LAK on r2SCAN geometries predicts that a Ga atom (bonded to 4 O; 3.81 Å from the defect) at an O vacancy holding one H (charge +1; as H on metal; the missing O was bonded to 1 Ga and 3 Zn; nearest metals Zn at 1.8 Å, Zn at 1.8 Å, Zn at 2.2 Å, Ga at 2.7 Å and Zn at 3.3 Å) in amorphous 1:1:2 indium-gallium-zinc oxide (remark: such values missed their lab check; a learned potential made the glass; the sign means little, as η is near 1) has a quadrupole coupling C_Q of ⁷¹Ga of -18.5 MHz.